Formula  Symmetry  Case  Method  Result  experiment
corundum-type indium(III) oxide  R-3c  under uniaxial strain of +3% in the [0001] direction  DFT (PBE)  mean electron mass 0.15 electron masses  unstrained In2O3 (Ia-3): electron mass 0.3 m_e (density-of-states)
natrite (sodium carbonate)  -  biaxial ε_∥ = +2%, (010) plane  PET-OMAD-S+D3(BJ) (machine-learned potential)  energy relative to the unstrained cell 2.596 meV/atom; mean in-plane stress, positive in tension 1.766 GPa  -
Nb2WCN2  Ima2  -  vdW-DF-cx  density of states within about 0.4 eV of the Fermi level 0.133 states/eV per atom  -
Cs4MgAs2Cl12  R-3m  biaxial ε_∥ = -0.5%, (10-10) plane  MACE-MPA-0 (machine-learned potential)  volume 31.7 Å³ per atom  -